α-cristobalite SiO₂(101) with a single-silanol density of 4.9 nm⁻², reaction O-H* + Ge(OEt)4 → O-Ge(OEt)3* + EtOH (first ligand exchange), simulation cell of area 1.63 nm²; RPBE//r2SCAN+rVV10 (remark: not checked against measurements); adsorption energy prior to reaction (negative values indicate binding): -0.03 eV; ΔE from infinitely separated reactants to infinitely separated products: -0.13 eV; energy of reaction ΔEr at the most favourable site studied (reactants and products both separated): -0.02 eV
fluorinated monoclinic HfO2(-111), with 18.3 F per nm², surface Hf atom (bonded to 4 O and 4 F; 2.4 Å below the adsorbate-free surface's top heavy atom; one of 3 alike) beside intact adsorbed Sn(NMe2)4, coverage 0.76 per nm²; PBEsol ΔSCF on r2SCAN+rVV10 geometries (remark: its lab check passed, but had no case like this; the surface is metastable, as it has a lower form; a bond of the surface opens; less sure for a transition metal in a compound); Hf 4f7/2 core-level shift with respect to the substrate line: 0.77 eV
OH/H-terminated Si(100)-(2×1) (one of each per dimer, all OH on the same side of the dimer row), band of the Si-H stretch of SiH bonded to three Si (2 modes per cell) at the reacting site before the step O-H* + O-MoO2Cl* → (O)2MoO2* + HCl (earlier: MoO2Cl2 binds at O-H and loses Cl as HCl), simulation cell of 1.2 nm²; DFT-PBEsol (remark: not checked against measurements; another conformer than in r2SCAN+rVV10); out-of-plane IR intensity per cell: 11 km/mol
bare (110)-oriented Mo, band of the rock of CH3 bonded to Mo and Si (mixed with the rock of CH3 bonded to Si; the higher in wavenumber of 2 such; one mode per cell) at the reacting site before the step F* + SiMe3* → SiMe3F (earlier: SiMe3F dissociates at its bond to F), simulation cell of 1.1 nm²; r2SCAN+rVV10 (remark: not checked against measurements); out-of-plane IR intensity per cell: 33 km/mol